[DFT (r2SCAN)] Ti₂NbRuAl₄ (Pmmm, #47), neutral hydrogen interstitial, 32-atom cell: largest shift of a host atom = 0.065 Å
[DFT (r2SCAN)] ZrTi2MoN2 (P2/m), neutral H interstitial, 24-atom cell: largest shift of a host atom = 0.030 Å